r2SCAN+U+rVV10 predicts that Cl8Mn7O18Sb10 (No. 2) has a density of 4.62 g cm⁻³ and an energy relative to competing phases of -3 meV/atom.